DFT results

MACE-MPA-0 (machine-learned potential) run on Zr4Se4Te3S, 2D sheet (remark: doubtful: the cell and its end members may not have kept one structure) finished: enthalpy of mixing from the two-dimensional end members ZrSeTe and ZrSeS of the same structure type = 6.678 meV atom⁻¹